Simulation summary

## B2MnO6Sr (R-3, no. 148), neutral Mn self-interstitial (Mn_i), supercell size: 40 atoms
HSE results
theoretical highest occupied to lowest unoccupied eigenvalue gap: 1.421 eV
total magnetization of the cell: 19 Bohr magnetons
largest local magnetic moment (spin contribution): 4.524 Bohr magnetons

## SnGe2Si5 (Pmm2), As substituting for Ge (site 2 of 2), 1 in 8
GGA-PBEsol results
theoretical highest occupied to lowest unoccupied eigenvalue gap: 0.000 eV

## WMoS3Te (R3m), neutral Mo interstitial, 24-atom cell
r²SCAN+rVV10 results
theoretical highest occupied to lowest unoccupied eigenvalue gap: 0.000 eV

## cesium potassium indium iodide (CsKIn2I4) (P2/m, no. 10), neutral In monovacancy (V_In) (site 2 of 2), supercell size: 32 atoms
DD-RSH-CAM results
remark: doubtful: the run may have ended in a false, metastable or unconverged electronic or spin state
theoretical highest occupied to lowest unoccupied eigenvalue gap: 0.000 eV

## gallium bismuth selenide (Ga8BiSe7) (P-3m1, no. 164), intermediate defect pair
DFT-LDA results
theoretical highest occupied to lowest unoccupied eigenvalue gap: 0.000 eV

## Rb6HgS4 (P63mc), P substituting for S (8-fold site), 1 in 16
DD-RSH-CAM results
theoretical highest occupied to lowest unoccupied eigenvalue gap: 2.501 eV
total magnetization of the cell: 1 Bohr magnetons
largest local magnetic moment (spin contribution): 0.342 Bohr magnetons

## ramsdellite TiO2 (Pnma), Ca substituting for Ti, 25% Ca
HSE results
theoretical highest occupied to lowest unoccupied eigenvalue gap: 1.873 eV
total magnetization of the cell: 2 Bohr magnetons
largest local magnetic moment (spin contribution): 0.946 Bohr magnetons

## barium indium tin hydride (BaInSnH) (P3m1, no. 156), Si dopant on an In site (Si_In), sublattice concentration 1/9
optB88-vdW results
theoretical highest occupied to lowest unoccupied eigenvalue gap: 0.000 eV

## lead cadmium tin selenide (Pb2CdSnSe4) (P2/m, no. 10)
SCAN+rVV10 results
theoretical highest occupied to lowest unoccupied eigenvalue gap: 0.000 eV

## AcHgIO6 (P312, no. 149), neutral I self-interstitial (I_i), supercell size: 27 atoms
HSE results
theoretical highest occupied to lowest unoccupied eigenvalue gap: 1.273 eV
total magnetization of the cell: 1 Bohr magnetons
largest local magnetic moment (spin contribution): 0.535 Bohr magnetons

## magnesium lead sulfide (MgPb3S4) (C2/m, no. 12)
TM results
theoretical highest occupied to lowest unoccupied eigenvalue gap: 0.000 eV

## In4Ga3As7 (P1)
GGA-PBEsol results
theoretical highest occupied to lowest unoccupied eigenvalue gap: 0.000 eV

## CsF4H4MnO2 (C2/c, no. 15)
HSE results
theoretical highest occupied to lowest unoccupied eigenvalue gap: 3.844 eV
largest local magnetic moment (spin contribution): 3.760 Bohr magnetons

## aluminium tetraoxycarbide (Cmc2_1, no. 36), Co dopant on an Al site (Co_Al) (site 3 of 3), sublattice concentration 1/16
DFT-LDA results
theoretical highest occupied to lowest unoccupied eigenvalue gap: 0.331 eV

## AlB3P4 (R3m, no. 160), Sb dopant on a P site (Sb_P) (site 3 of 4), sublattice concentration 1/16
DFT-LDA results
theoretical highest occupied to lowest unoccupied eigenvalue gap: 0.000 eV

## AsGa2In2Sb3 (Amm2, no. 38)
GGA-PBEsol results
theoretical highest occupied to lowest unoccupied eigenvalue gap: 0.000 eV